{"compound": "wurtzite GaN", "space_group": "P63mc, #186", "system": "Sc atom occupying a Ga lattice site complexed with a native N interstitial (Sc_{Ga}–N_{i}), q = +1, S = 1, approx. Cs point group", "method": "DD-PBE0 on HSE06 geometries", "net spin on all the Ga atoms [electrons]": 0.14, "net spin on all the N atoms [electrons]": 1.80, "net spin on all the Sc atoms [electrons]": 0.06}
{"compound": "β-Ga2O3", "system": "Hf atom occupying a Ga lattice site complexed with a Li atom occupying a Ga lattice site (Hf_{Ga}–Li_{Ga}), charge state 0, total spin 1/2, Ga sites with CN = 6 (avg. Ga–O 2.00 Å) and CN = 6 (avg. 2.00 Å), point group ≈ C1", "method": "HSE", "net spin on all the Ga atoms [electrons]": -0.01, "net spin on all the Hf atoms [electrons]": 0.00, "net spin on all the Li atoms [electrons]": 0.00, "net spin on all the O atoms [electrons]": 1.01}
{"compound": "diamond-cubic Ge", "space_group": "Fd-3m", "system": "Ga on Ge's site next to a vacancy of Ge, at the measured lattice, charge -2, spin 1/2, about Cs symmetry", "method": "DD-PBE0 on HSE06 geometries", "remark": "probably depends on the cell's size; sensitive to the k-mesh", "net spin on all the Ga atoms [electrons]": 0.00, "net spin on all the Ge atoms [electrons]": 1.00}
{"compound": "zinc-blende GaP", "space_group": "F-43m", "system": "Mg on Ga's site next to Zn on Ga's site, charge -1, spin 1/2, about Cs symmetry", "method": "r2SCAN on HSE06 geometries", "remark": "probably depends on the cell's size", "net spin on all the Ga atoms [electrons]": 0.05, "net spin on all the Mg atoms [electrons]": 0.03, "net spin on all the P atoms [electrons]": 0.89, "net spin on all the Zn atoms [electrons]": 0.03}
{"compound": "low quartz (SiO2)", "system": "Ga atom occupying a Si lattice site complexed with Li in an interstitial position (Ga_{Si}–Li_{i}), spin-1/2 center with charge +1 and roughly C1 symmetry", "method": "r2SCAN on HSE06 geometries", "remark": "HSE06, which gave the structure, may spread the hole too far", "net spin on all the Ga atoms [electrons]": -0.01, "net spin on all the Li atoms [electrons]": 0.00, "net spin on all the O atoms [electrons]": 1.03, "net spin on all the Si atoms [electrons]": -0.02}
{"compound": "diamond cubic Si", "space_group": "Fd-3m, #227", "system": "substitutional Ga impurity complexed with Mn in an interstitial position (Ga_{Si}–Mn_{i}), q = 0, S = 2, approx. Cs point group", "method": "HSE", "net spin on all the Ga atoms [electrons]": 0.04, "net spin on all the Mn atoms [electrons]": 3.89, "net spin on all the Si atoms [electrons]": 0.07}
{"compound": "ordered Hf0.5Zr0.5O2", "space_group": "Pc, #7", "system": "Ga atom occupying a Hf lattice site complexed with a W atom occupying a Hf lattice site (Ga_{Hf}–W_{Hf}), spin-3/2 center of approximate C1 symmetry in the -2 charge state, polar o-phase, Hf and Zr ordered on alternate (001) planes", "method": "DD-PBE0 on HSE06 geometries", "net spin on all the Ga atoms [electrons]": 0.01, "net spin on all the Hf atoms [electrons]": 0.03, "net spin on all the O atoms [electrons]": 0.63, "net spin on all the W atoms [electrons]": 2.18, "net spin on all the Zr atoms [electrons]": 0.15}
{"compound": "MgO", "space_group": "Fm-3m", "system": "Ga on Mg's site next to N on O's site, charge -1, spin 1/2, about C4v symmetry", "method": "PBEsol on HSE06 geometries", "remark": "this charge is never the stable one", "net spin on all the Ga atoms [electrons]": 0.31, "net spin on all the Mg atoms [electrons]": 0.18, "net spin on all the N atoms [electrons]": 0.06, "net spin on all the O atoms [electrons]": 0.44}